Computed values

1. wurtzite aluminium nitride, lithium substitutional on aluminum paired with an oxygen substitutional on nitrogen, charge +1, spin 1, about Cs symmetry, nucleus: N with 3 Al at 1.89 to 1.92 Å and 1 Li at 2.17 Å, with the most spin, mean of 2 alike: PBEsol on HSE06 geometries isotropic part of the nitrogen-14 hyperfine tensor 6.18 MHz, nitrogen-14 anisotropic hyperfine parameter (A∥ − a)/2 12.6 MHz, e²Qq/h (¹⁴N) 3.96 MHz, net spin within the atom's Voronoi cell 0.558 electrons